[optB86b-vdW] parallel bilayer of InSe in AbbA AbbA stacking, under +4% biaxial strain, stacking listed bottom to top, anions in uppercase (remark: not checked against measurements; sensitive to the choice of valence shells): energy referenced to the AbbA BccB configuration = 117.13 meV per unit cell, interlayer distance between facing atomic planes = 3.780 Å